Simulation summary

Compound, Case, Functional, Remark, Result
BHBr₂(ads) → BHBr(ads) + Br(ads) on the Mo(321) surface, -, harmonic transition-state theory on r²SCAN+rVV10//rev-vdW-DF2, the same calculation in rev-vdW-DF2 missed its lab check on barriers, "log10 of the forward rate constant in s⁻¹ (200 °C) 12.5; log10 of the forward rate constant in s⁻¹ (300 °C) 12.5; log10 of the forward rate constant in s⁻¹ (400 °C) 12.5; log10 of the backward rate constant in s⁻¹ (300 °C, per site at unit coverages) 1.6; log10 of the reaction probability per collision from the gas (300 °C) 0.0"
reaction Ru(tmm)(CO)3* → Ru(CO)3* + tmm* on Ru(0001) precovered with 10.1 O per nm², "1.59 nm² cell, tmm: trimethylenemethane", harmonic transition-state theory on rev-vdW-DF2, "this method missed its lab check on clean surfaces' barriers; the barrier may be far too high, as the path may not begin at the reactant's lowest pose; DFT didn't follow the whole path; may be too fast, as any rise to the separated fragments isn't counted", "log10 of the forward rate constant in s⁻¹ (200 °C) -4.7; log10 of the forward rate constant in s⁻¹ (300 °C) -1.5; log10 of the forward rate constant in s⁻¹ (400 °C) 0.8; log10 of the reaction probability per collision from the gas (300 °C, if the layer doesn't block it) -8.3"